With HSE06, we obtain for a-In-W-Zn-O (In:W:Zn = 3:1:2) containing an H_i defect (Δμ = 0 relative to ½H2, EF = CBM, sample 3 with 155 atoms) (remark: a learned potential made the glass; not checked against measurements; includes a lasting rearrangement of the glass) a formation energy at the most stable site (charge -1, as a hydroxyl beside two trapped electrons) of -0.55 eV.
Calculations on H_i in a-In-Sn-O (In:Sn = 5:1) (Δμ = 0 relative to ½H2, EF = CBM, sample 2 with 155 atoms) with r2SCAN (remark: a learned potential made the glass; not checked against measurements; corrected for the glass's own relaxation) yield a formation energy at the most stable site (charge +1) of -2.02 eV.